Simulation summary

compound; space group; method; result
SnHfO4; Cmmm; DFT (r2SCAN); "shear modulus 104 GPa; Young's modulus 268 GPa; Poisson ratio 0.29; density 8.09 g/cm³; hydrostatic bulk modulus 213 GPa; universal anisotropy index 1.7"
TiCoSe4; P2/m; r2SCAN+rVV10; states at the Fermi level 0.46 per eV per atom
AlGaCa; P-6m2; DFT (r2SCAN); "permittivity at 633 nm (ε1) 0.41; permittivity at 633 nm (ε2) 31"
AuRbI2; R-3m; r2SCAN+rVV10; "mean Bader basin volume (Rb) 30.4 Å³; mean Bader basin volume (Au) 37.5 Å³; mean Bader basin volume (I) 53.1 Å³"
Ba5PtAs2O; Cmc21; r2SCAN+rVV10; hydrostatic bulk modulus 28.8 GPa
BaMg2MnSe4; Cmcm; r2SCAN+rVV10; net magnetic moment 0.00 μB per atom
Sr3Ta4O12F2; R-3m; DFT (r2SCAN); distance to the next valence band 0.07 eV
Pt2CuF12; P-1; hybrid DFT (HSE06); computed least direct gap 0.95 eV